B3LYP run on CsLaP4O12 (space group P2_1) finished: calculated bandgap energy = 7.3 eV
HSE06+D3 run on 3C-silicon carbide finished: static k value = 10; vs measured: static permittivity 9.7 (3C, 300 K)
r2SCAN+U+rVV10 run on vanadyl molybdate (space group P4/n) (remark: in its own antiferromagnetic order) finished: net magnetization = 0.0 Bohr magnetons per atom
MS2 run on Heusler Pd2TiIn finished: ΔHf = -0.6 eV atom⁻¹